BeB2O4 (space group I-42d)
functional: HSE06
calculated bandgap energy: 9.6 eV

Bi2O3 (space group Fd-3m)
functional: HSE06
calculated bandgap energy: 3.8 eV
expt.: Bi2O3 (β): band gap = 2.75 eV (powder, particles about 150 nm)

monoclinic Sn₃Ge₁₉Si₄ (space group C2)
functional: HSE06
calculated bandgap energy: 0.9 eV

monoclinic Sm₆Ge₂RuS₁₄ (space group P2₁)
functional: HSE06
remark: 4f levels left out
calculated bandgap energy: 2.2 eV

rhombohedral NiAl₆TiO₁₂ (space group R3̄)
functional: HSE06
calculated bandgap energy: 4.3 eV

Ba5(AsO4)3F (space group P63/m)
functional: an optimally tuned hybrid with spin-orbit coupling
calculated bandgap energy: 7.6 eV

rhombohedral Ca₂Cd₂As₂Se (space group R3̄m)
functional: r2SCAN+rVV10
calculated bandgap energy: 1.4 eV

tetragonal SrTaCN (space group P4/nmm)
functional: HSE06
calculated bandgap energy: 0.0 eV

triclinic GdGe₃₉SbTe₈Se₃₁ (space group P1)
functional: HSE06
calculated bandgap energy: 1.2 eV

tetragonal NdGaCl₄ (space group I4₁/amd)
functional: r2SCAN+rVV10
remark: 4f levels left out
calculated bandgap energy: 3.2 eV

orthorhombic Ni₈Cu (space group Immm)
functional: r2SCAN
calculated bandgap energy: 0.0 eV

monoclinic SrLa₂Ga₂ZrN₆ (space group Cc)
functional: HSE06
calculated bandgap energy: 3.0 eV